r²SCAN+rVV10 predicts that H$_2$S on Ge(111) terminated by one Cl atom per surface Ge atom (non-dissociative adsorption, θ = 0.80 nm⁻²) has an E$_{def}$,surf of 0.00 eV, an energy cost of distorting the adsorbate from its free geometry to its adsorbed geometry of 0.00 eV, an adsorbate-surface interaction energy relative to the deformed fragments of -0.15 eV, a nonlocal correlation contribution to the adsorption energy (dispersion) of -0.08 eV, a ZPE change on adsorption of 0.03 eV and a highest harmonic vibrational frequency of the adsorbate of 2705 1/cm.
r²SCAN+rVV10 gives HF adsorbed on hydroxylated β-Ga2O3(010), with 5.8 terminal OH and 5.8 bridging OH per nm² (coverage 0.73 per nm², intact) (remark: at best metastable, as a reacted form is lower in r2SCAN+rVV10) an E$_{def}$,surf of 0.51 eV, an energy cost of distorting the adsorbate from its free geometry to its adsorbed geometry of 0.51 eV, an adsorbate-surface interaction energy relative to the deformed fragments of -1.88 eV, a nonlocal correlation contribution to the adsorption energy (dispersion) of -0.07 eV, a ZPE change on adsorption of 0.05 eV and a highest harmonic vibrational frequency of the adsorbate of 1630 1/cm.
r²SCAN+rVV10 predicts that clean monoclinic HfO$_2$(-111) substrate after TiCl$_4$ adsorption (non-dissociative adsorption, θ = 0.76 nm⁻²) has an E$_{def}$,surf of 1.97 eV, an energy cost of distorting the adsorbate from its free geometry to its adsorbed geometry of 2.50 eV, an adsorbate-surface interaction energy relative to the deformed fragments of -7.57 eV, a nonlocal correlation contribution to the adsorption energy (dispersion) of -0.62 eV, a ZPE change on adsorption of 0.03 eV and a highest harmonic vibrational frequency of the adsorbate of 807 1/cm.
r²SCAN+rVV10 gives CO$_2$/Si(100)-(2×1)-H (one H bonded to each dimer atom) (non-dissociative adsorption, θ = 0.85 nm⁻²) (remark: at best metastable, as a reacted form is lower in r2SCAN+rVV10) an E$_{def}$,surf of 0.00 eV, an energy cost of distorting the adsorbate from its free geometry to its adsorbed geometry of 0.00 eV, an adsorbate-surface interaction energy relative to the deformed fragments of -0.18 eV, a nonlocal correlation contribution to the adsorption energy (dispersion) of -0.12 eV, a ZPE change on adsorption of 0.01 eV and a highest harmonic vibrational frequency of the adsorbate of 2407 1/cm.
r²SCAN+rVV10 predicts that TiCl$_4$ adsorbed on the clean NiAl(110) surface (non-dissociative adsorption, θ = 1.08 nm⁻²) has an E$_{def}$,surf of 0.23 eV, an energy cost of distorting the adsorbate from its free geometry to its adsorbed geometry of 3.09 eV, an adsorbate-surface interaction energy relative to the deformed fragments of -5.08 eV, a nonlocal correlation contribution to the adsorption energy (dispersion) of -0.59 eV, a ZPE change on adsorption of 0.01 eV and a highest harmonic vibrational frequency of the adsorbate of 355 1/cm.
r²SCAN+rVV10 predicts that HCOOH adsorbed on the clean AlN(10-10) surface (non-dissociative adsorption, θ = 1.08 nm⁻²) (remark: at best metastable, as a reacted form is lower in r2SCAN+rVV10) has an E$_{def}$,surf of 0.64 eV, an energy cost of distorting the adsorbate from its free geometry to its adsorbed geometry of 2.50 eV, an adsorbate-surface interaction energy relative to the deformed fragments of -5.62 eV, a nonlocal correlation contribution to the adsorption energy (dispersion) of -0.23 eV, a ZPE change on adsorption of 0.09 eV and a highest harmonic vibrational frequency of the adsorbate of 3485 1/cm.
r²SCAN+rVV10 predicts that TiCl$_4$ on hydroxyl-covered α-Al$_2$O$_3$ (0001) with μ1-OH and bridging OH densities of 5.1 and 5.1 nm⁻², respectively (non-dissociative adsorption, θ = 0.73 nm⁻²) has an E$_{def}$,surf of 1.95 eV, an energy cost of distorting the adsorbate from its free geometry to its adsorbed geometry of 1.77 eV, an adsorbate-surface interaction energy relative to the deformed fragments of -4.81 eV, a nonlocal correlation contribution to the adsorption energy (dispersion) of -0.42 eV, a ZPE change on adsorption of 0.03 eV and a highest harmonic vibrational frequency of the adsorbate of 641 1/cm.
r²SCAN+rVV10 gives dicobalt hexacarbonyl tert-butylacetylene adsorbed on a free monolayer of WSe2 (coverage 0.66 per nm², intact) an E$_{def}$,surf of 0.00 eV, an energy cost of distorting the adsorbate from its free geometry to its adsorbed geometry of 0.01 eV, an adsorbate-surface interaction energy relative to the deformed fragments of -0.78 eV and a nonlocal correlation contribution to the adsorption energy (dispersion) of -0.67 eV.